Calculated properties

formula; case; theory; remark; result
Si–Si bond rupture in aqueous medium with HF2⁻ as the etching species (silicon represented by the cluster Si(OH)3–SiH3); 6 additional explicit water molecules, 1 M etchant, associative pathway, not the lowest path found; ωB97M-V/C-PCM//B3LYP-D4; this method missed its lab check; free energy of activation ΔG_act (25 °C, max. rise from reactants or any prior minimum) 69.6 kJ/mol
aqueous cleavage of the In-O bond of In(OH)2(H2O)-OSi(OH)3 (a cluster model of a silicate of In) by water; extra explicit H2O: 3, medium: pure water, reaction: hydrolysis; r2SCAN-D4/SMD//B3LYP-D4; "this method missed its lab check; the metal has fewer neighbors than in many solids, so may react far more easily than its film; the metal may hold too few waters; ωB97M-V's barriers on metals are below measured ones; forms with a further bridge, which can be much lower, were left out"; "free energy of activation ΔG_act (25 °C, max. rise from reactants or any prior minimum) 25.3 kJ/mol; common logarithm of the transition-state theory (TST) rate per bond per second in pure water at 25 °C 8.4"